First-principles data

Si52N56H16 supercell representing Si-rich amorphous SiN:H with 13 at% H, reaction Si-N + H2O → Si-OH + H-N of one molecule with one Si-N bond, at one 1.73 Å bond picked as typical, with the attacked Si bonded to 1 H, 2 N and 1 Si, and the leaving N to 3 Si at angles of 108° and 127° to the bond
functional: r2SCAN+rVV10
remark: the glass is a bond-switching model; the attacked bond doesn't fully break
ΔZPE‡ relative to the separated gas molecule and glass host: -0.01 eV
ΔE_ZPE for the reaction (starting from the free gas and the empty glass): 0.12 eV

4H-carborundum, Nb on the Si site, 4H structure, k site of the Si sublattice, defect charge +1, 1e20 defects per cm³, BTE-RTA at 300 K, phonon-carrier scattering excluded
functional: HSE06 (partly with r2SCAN force constants) + T-matrix and Boltzmann transport
remark: the same calculation in r2SCAN missed its lab check on dopants that give free carriers; the defect's scattering is probably a little low; from a small supercell, whose images affect the defect strongly
cut-off frequency below which phonon modes account for 50% of the lattice heat conduction: 2.6 THz
mean free path below which phonons carry 50% of the heat: 1500 nm

Cl substituting for Al at the coincidence interface of NiAl(110) with bcc Ta(110), one solute per 0.70 nm² of interface, lattice-matched at 2:3 surface cells with a 0° twist, mismatch strain of 0.1% and 0.1% taken up by Ta
functional: DFT-r2SCAN
remark: not checked against measurements; an idealized interface, with no sites tried inside the Ta; the conductor would break within itself first
E_seg^FS, substitutional solute from bulk NiAl to the NiAl fracture surface (negative = bound): -3.93 eV

low-density non-crystalline InGaZnO4 (mass density 4.75 g/cm³), Ga atom (bonded to 4 O; 2.89 Å from the defect) at an O vacancy (charge +2; the missing O was bonded to 1 In, 1 Ga and 1 Zn; nearest metals Zn at 2.0 Å, In at 2.3 Å, Ga at 2.9 Å, Zn at 3.2 Å and Ga at 3.3 Å)
functional: DFT-r2SCAN
remark: not checked against measurements; a learned potential made the glass; without the cell's charged background, about 0.2 eV higher per unit of positive charge; with the core hole its sign may differ
Ga 1s binding energy shift in the initial-state approximation, relative to the Ga mean in the pristine film: 0.78 eV
ΔEB(Ga 1s, initial state) with respect to the same site in the defect-free cell: 0.34 eV

N vacancy near the interface of Si3N4 on polar GaN surfaces, 6.0 Å into the GaN from interface 2, the N face, (000-1), of GaN against Si3N4, total charge +2, reaction: H in the N vacancy → the vacancy + H on a nearby anion
functional: HISS
remark: one path at one site in one model; not checked against measurements
forward activation energy: 2.62 eV

dissociation of adsorbed AlHCl2 into AlHCl* and Cl* on Al-terminated Al3Ti(110)
functional: harmonic transition-state theory on RPBE//rev-vdW-DF2
log10 of the rate constant of the forward reaction in s⁻¹ at 200 °C: 9.8
log10 of the rate constant of the forward reaction in s⁻¹ at 300 °C: 10.3
log10 of the rate constant of the forward reaction in s⁻¹ at 400 °C: 10.7
log10 of the reverse rate constant in s⁻¹ at 300 °C, per site at unit coverages: 11.6
log10 of the reactive sticking coefficient at 300 °C: 0.0

α-quartz SiO2 (P3221), C on Si's site next to F on O's site, charge +1, atom: C with 3 O at 1.28 to 1.29 Å, part of the defect
functional: DFT-r2SCAN
net Bader charge on C in the ground state: 2.41 e

bixbyite yttrium(III) oxide, B on the Y site, at the 8a Wyckoff position with 6 O nearest neighbours, average distance 2.28 Å
functional: DFT-r2SCAN
remark: this charge state isn't settled
QTAIM charge of the B atom with the defect in the -1 charge state: 2.40 e
QTAIM charge of the B atom with the defect in the -2 charge state: 2.39 e

am-Ga2O3, H atom (neighbours Ga at 1.55 Å (which has 4 O); nearest O at 2.52 and 2.56 Å) at an O vacancy holding one H (charge 0; as H on metal; the missing O was bonded to 3 Ga; nearest metals Ga at 1.2 Å, Ga at 1.8 Å, Ga at 2.5 Å, Ga at 3.1 Å and Ga at 3.2 Å)
functional: HSE06 on r2SCAN geometries
remark: a learned potential made the glass; this form is never the stable one in HSE06
s-projected atomic spin population (PAW sphere): 0.004 electrons

gas-phase reaction NiCl2 + SiH4 → NiHCl + SiH3Cl
functional: ωB97M(2)//PBE0-D3(BJ)
remark: not checked against measurements; the saddle lies below the separated products; oxidative addition wasn't searched
one-step enthalpic barrier at 298 K, measured from the isolated reactants: 55.3 kJ mol⁻¹

CuAl2 (copper dialuminide) (#140), H interstitial migration, ∥ [001] (fastest axis), w/o tunneling
functional: RPBE + harmonic transition-state theory on rescaled r2SCAN geometries and vibrations
remark: not checked against measurements; in at least one functional the barrier is too small to resolve; rough, as the barrier is comparable to kT
common logarithm of the diffusion constant in m² s⁻¹ at 100 °C: -7.6
common logarithm of the diffusion constant in m² s⁻¹ at 400 °C: -7.5
common logarithm of the diffusion constant in m² s⁻¹ at 800 °C: -7.4
Arrhenius activation energy Ea of diffusion at 400 °C: 0.02 eV
log10 of the diffusion pre-exponential factor D0 (m²/s) at 400 °C: -7.3

gas-phase dissociation AlF3(NHMe2) → AlF3 + HNMe2
functional: CCSD(T)//ωB97X-D3(BJ)
remark: not checked against measurements
bond cleavage energy at 0 K: 1.94 eV

pristine bixbyite In2O3(111) surface, ligand transfer O* + TiF4 → O-TiF3* + F*, which hands F to a top In atom (originally bonded to 5 O), cell area 1.78 nm²
functional: transition-state theory on RPBE//r2SCAN+rVV10
remark: not checked against measurements; a higher saddle may lie on the way; the ligand ends on another atom
log10 of the unimolecular rate constant in s⁻¹ at 150 °C, adsorbed state to transition state: 11.8

free pair of neutral silicon and tantalum atoms, spin-polarized (unrestricted), lowest state found
functional: scalar-relativistic LDA
remark: unlike r2SCAN's
Nα − Nβ at R = 1.4 Å: 1
Nα − Nβ at R = 1.5 Å: 1
Nα − Nβ at R = 1.6 Å: 1
Nα − Nβ at R = 1.8 Å: 1
Nα − Nβ at R = 2.2 Å: 1

amorphous TiN with one Ti atom replaced by Au, sample mean, one value per site
functional: RPBE on r2SCAN geometries
remark: not checked against measurements; a learned potential made the glass; some hops differ from the host atom's; some hops don't start from their lowest state; sites were chosen for an easy hop of the host's atom
binding energy to a neighboring Ti vacancy (positive = attractive): -0.17 eV

W(110) (clean surface), MoCl5 adsorbed on a full inhibitor layer of pyridine (bound by pyridine → C5H4N* + ½ H2; 4.7 per nm²), supercell area of 1.48 nm²
functional: rev-vdW-DF2//r2SCAN+rVV10
remark: not checked against measurements; the adsorbed precursor is ionized, so this holds only at about one per cell
molecular adsorption energy (negative if bound): -1.79 eV